When orthorhombic CrMg₁₄CaO₁₆ [No. 47] is calculated with r²SCAN+U, the effective valence band density of states (300 K) is 3e+20 cm^-3 and the ΔE to next VB (same spin) is 1.54 eV.
When trigonal UGaKCl₆ [No. 163] is calculated with r²SCAN+U, the effective valence band density of states (300 K) is 2.2e+20 cm^-3, the ΔE to next VB (same spin) is 0.00 eV and the absolute energy difference between the majority- and minority-spin VBMs is 0.53 eV.
We ran DFT (r2SCAN) on TlLaCu2F8 [I422] and found that its effective valence band density of states (300 K) is 1e+21 cm^-3, its ΔE to next VB (same spin) is 0.36 eV and its absolute energy difference between the majority- and minority-spin VBMs is 0.03 eV.
We ran DFT (r2SCAN) on trigonal NiBaIO₆ [No. 149] and found that its effective valence band density of states (300 K) is 1.8e+20 cm^-3, its ΔE to next VB (same spin) is 0.97 eV and its absolute energy difference between the majority- and minority-spin VBMs is 0.68 eV.